First-principles data

Q: What does r2SCAN+rVV10 give for HfGeCl6 (P-31c)?
A: The electron DOS effective mass is 25 m₀, the conduction band effective density of states N_c at 300 K is 3.1e+21 per cm³, the energy separation between the two lowest conduction bands is 0.00 eV, the effective hole mass is 3.2 m₀, the density of states effective mass of holes is 9.0 m₀ and the effective density of states for holes at T = 300 K is 6.8e+20 per cm³.